Simulation summary

the (110) cubic KSrRhH6 surface in F-43m (10.8-Å-thick slab) was studied in r2SCAN+D3(BJ)-ATM, where its ionization energy equals 5.16 eV.
the (100) tetragonal LuMn2Ge2 surface in I4/mmm (3.8-Å-thick slab) was studied in DFT-HSE06, where its theoretical band gap equals 0.00 eV.